r2SCAN gives Sn substituting for In (10-fold site) in BaLa3In2 (Pmc21) (1 in 8) a ΔE_sub of -0.64 eV.